First-principles data

At the r2SCAN+U level, FeNiAs4O8 (space group P-4b2) shows a net moment of 0.00 μB per atom.